Simulation summary

[DFT-HSE06] m-HfO₂, (Ti_Hf–N_O) defect complex, charge +2, spin 1/2, on the O site with 3 Hf at a mean 2.08 Å, about C1 symmetry, nucleus: O with 1 N at 1.37 Å, 2 Hf at 2.23 to 2.26 Å and 1 Ti at 2.26 Å, 1.37 Å from the atom with the most spin: p-projected spin magnetization within the atom's PAW sphere = 0.082 electrons